DFT results

Q: What does LAK on r²SCAN geometries give for an O atom (neighbours Zn at 2.01 Å (which has 4 O), In at 2.08 Å (5 O), In at 2.09 Å (5 O); 2.56 Å from the defect) at an O vacancy holding one H (charge +1; as H on metal; the missing O was bonded to 1 In and 2 Ga; nearest metals Ga at 1.8 Å, In at 2.0 Å, Ga at 2.7 Å, Zn at 3.2 Å and In at 3.3 Å) in amorphous In-Ga-Zn oxide (In:Ga:Zn = 2:1:1) (remark: such values missed their lab check; a learned potential made the glass)?
A: The quadrupole coupling C_Q of ¹⁷O is 3.45 MHz and the field-gradient asymmetry η is 0.61.

Q: What does r²SCAN give for an O atom (bonded to 1 In, 1 Ga and 1 Zn; to 1 In, 1 Ga and 2 Zn without the defect; 2.65 Å from the defect) at an O vacancy holding one H (charge +1; as H on metal; the missing O was bonded to 1 In, 1 Ga and 1 Zn; nearest metals In at 2.0 Å, Zn at 2.0 Å, Ga at 3.4 Å, In at 3.6 Å and Zn at 4.1 Å) in low-density amorphous InGaZnO4 (4.75 g/cm³) (remark: such values missed their lab check; a learned potential made the glass; the sign means little, as η is near 1)?
A: The quadrupole coupling C_Q of ¹⁷O is -3.35 MHz and the field-gradient asymmetry η is 0.94.

Task: estimate the r²SCAN result for an O atom (bonded to 2 In, 1 Ga and 1 Zn at 1.82 to 2.57 Å) in amorphous phase of In-Ga-Zn-O with 1:1:4 cation stoichiometry (sample 4, generated by quenching, no defect introduced) (remark: such values missed their lab check; a learned potential made the glass).
Answer: quadrupole coupling C_Q of ¹⁷O 3.60 MHz and field-gradient asymmetry η 0.61

Q: What does HSE06 on r²SCAN geometries give for an O atom (bonded to 1 In, 1 Ga and 1 Zn; 3.30 Å from the defect) at an O vacancy holding two H (charge +2; as one H on metal and a hydroxyl; the missing O was bonded to 1 In, 1 Ga and 2 Zn; nearest metals Zn at 1.8 Å, Zn at 2.0 Å, Ga at 2.2 Å, In at 2.9 Å and Zn at 3.3 Å) in amorphous In-Ga-Zn oxide (In:Ga:Zn = 2:1:2) (remark: such values missed their lab check; a learned potential made the glass)?
A: The quadrupole coupling C_Q of ¹⁷O is 4.32 MHz.